Formula; Case; Functional; Remark; Result
gaseous GaMe2(iPr-amd); name: (N,N'-diisopropylacetamidinato)dimethylgallium; r2SCAN-D4//ωB97X-D3(BJ); "not checked against measurements; the ion is at best metastable; a dipole-bound anion wouldn't show in this basis"; AEA -0.67 eV
gaseous Hf(SH); name: (sulfanyl)hafnium; CCSD(T)//ωB97X-D3(BJ); "not checked against measurements; the neutral has a lower form; this method's vertical and adiabatic electronic energies are in an impossible order, so at least one is poor"; AEA with rearrangement upon electron attachment 2.94 eV
gaseous Zr(OMe)4(PH3); name: tetramethoxo(phosphine)zirconium; r2SCAN-D4//ωB97X-D3(BJ); "not checked against measurements; the ion is at best metastable"; "AEA -0.10 eV; E(neutral) − E(anion) at the anion's equilibrium geometry 0.87 eV"
gaseous NiO2; name: nickel dioxide; PBE0-D3(BJ)//ωB97X-D3(BJ); a ground state's spin is unsure; AEA 3.20 eV